Calculated properties

Within r²SCAN+rVV10, Ba$_{2}$HfTe$_{4}$ (space group No. 11) is found to have a mean Bader basin volume (Ba) of 29.8 Å³, a mean Bader basin volume (Hf) of 17.4 Å³ and a mean Bader basin volume (Te) of 50.1 Å³.
Within r2SCAN, ScZrPt$_{2}$Sn$_{2}$ (space group No. 160) is found to have a mean Bader basin volume (Sc) of 11.4 Å³, a mean Bader basin volume (Zr) of 14.8 Å³, a mean Bader basin volume (Pt) of 27.8 Å³ and a mean Bader basin volume (Sn) of 24.1 Å³.
Sc2FeRhGa4 (space group Amm2) was studied in r2SCAN, where its mean Bader basin volume (Sc) equals 11.5 Å³, its mean Bader basin volume (Fe) equals 16.1 Å³, its mean Bader basin volume (Rh) equals 21.0 Å³ and its mean Bader basin volume (Ga) equals 17.6 Å³.
PbNbS2 (space group P63/mmc) was studied in r2SCAN, where its mean Bader basin volume (Pb) equals 29.6 Å³, its mean Bader basin volume (Nb) equals 13.2 Å³ and its mean Bader basin volume (S) equals 22.8 Å³.